Calculated properties

[r²SCAN] Ti2NbPtN (space group P4/mmm): imaginary dielectric function ε2 (interband only) at 0.5 eV = 40, imaginary dielectric function ε2 (interband only) at 0.75 eV = 48, imaginary dielectric function ε2 (interband only) at 1 eV = 38, imaginary dielectric function ε2 (interband only) at 1.25 eV = 31, imaginary dielectric function ε2 (interband only) at 1.5 eV = 28, imaginary dielectric function ε2 (interband only) at 2 eV = 23
[r2SCAN+U] Co2Pt2O7 (space group Fd-3m): imaginary dielectric function ε2 (interband only) at 0.5 eV = 44, imaginary dielectric function ε2 (interband only) at 0.75 eV = 20, imaginary dielectric function ε2 (interband only) at 1 eV = 7.7, imaginary dielectric function ε2 (interband only) at 1.25 eV = 4.7, imaginary dielectric function ε2 (interband only) at 1.5 eV = 4.4, imaginary dielectric function ε2 (interband only) at 2 eV = 2.4